First-principles data

When trigonal HfSn4Se10 [P-3m1] (under uniaxial strain of -4.5% in the [1-100] direction) is calculated with HSE06+D3, the calculated smallest valence-to-conduction band gap at the same k-point is 1.537 eV, the energy difference ΔE with respect to the unstrained lattice is 18.28 meV atom⁻¹ and the uniaxial normal stress (compression negative) is -4.974 GPa.
We ran HSE06+D3 on triclinic C2ClNO [P-1] (pressurized to 0.5 GPa) and found that its calculated smallest valence-to-conduction band gap at the same k-point is 5.096 eV.